Simulation summary

HSE06 on r2SCAN+rVV10 geometries gives antipolar orthorhombic Pbca ZrO2 with a titanium cation fraction of 12.5% (epitaxially strained to the (001) plane of the polar phase at +2% biaxial strain, in its own lowest-energy orientation, single Zr28Ti4O64 SQS) (remark: not checked against measurements) a highest occupied electronic level measured from that of the polar Pca2_1 film, with energies lined up at the anions of 0.01 eV and a conduction band edge relative to that of the polar Pca21 film, with levels aligned at the anions of -0.26 eV.
RPBE//rev-vdW-DF2 gives the reaction SiH2I2* → SiH2I* + I* on Ni-terminated δ-Ni2Si(100) (axes b < a < c) precovered with 22.9 Ni per nm² (1.05 nm² cell) (remark: it may split as it lands; the saddle is mainly another motion than the bond's breaking; further bonds break past the saddle) a transition-state energy relative to the adsorbed reactant of 0.13 eV.